Computed values

| Compound | System | Functional | Remark | Result |
|---|---|---|---|---|
| bare ruthenium(0001) | reaction Ru(EtCp)2 → C14H17Ru* + H* (by C-H scission; Ru(EtCp)2 = bis(ethylcyclopentadienyl)ruthenium) at a full inhibitor layer of acetylacetone (enol) (bound by Hacac → C5H7O2* + ½ H2; 2.5 per nm²), less one molecule per cell,, 1.57 nm² cell | r2SCAN+rVV10 | - | reacting C-H distance at the transition state 1.56 Å; reacting H-Ru distance at the transition state 1.69 Å; reacting C-Ru distance at the transition state 2.14 Å |
| otherwise clean Si(001)-2x1 strained in plane by −3.0% | reaction GeH3* → GeH2* + H* (decomposition of an adsorbed fragment; the group's H moves to a surface Si atom that is two bonds from its site, and its Ge atom bonds to a surface Si atom that is bonded to its site) at the two atoms of one dimer (Si-GeH3 and Si-H), 2.22 nm² cell | rev-vdW-DF2//r2SCAN+rVV10 | not checked against measurements; a bare dimer is flat rather than buckled in some state; a state with two lone dangling bonds may have a lower, spin-polarized form | reaction energy 0.19 eV |
| ZnO (wurtzite), Na content 4.17% and Sc content 4.17% of cation sites | stress-free, one quasi-random Zn44Na2Sc2O48 cell, single domain | r2SCAN+rVV10 | not checked against measurements | piezoelectric constant e33 1.44 C/m²; piezoelectric constant e31 -0.64 C/m²; piezoelectric constant e15 -0.49 C/m²; piezoelectric constant e31,f of a clamped film -1.49 C/m² |
| amorphous Ga2O3 | O atom (bonded to 3 Ga; 3.63 Å from the defect) at interstitial H (charge +1; as a hydroxyl; nearest metals Ga at 2.3 Å, Ga at 2.4 Å, Ga at 2.4 Å, Ga at 2.8 Å and Ga at 3.0 Å) | r²SCAN | not checked against measurements; a learned potential made the glass; without the cell's charged background, about 0.2 eV higher per unit of positive charge; with the core hole its sign may differ | initial-state O 1s binding-energy shift (relative to its element's mean in the defect-free film) -0.27 eV; initial-state O 1s binding-energy shift (relative to the same atom without the defect) 0.09 eV |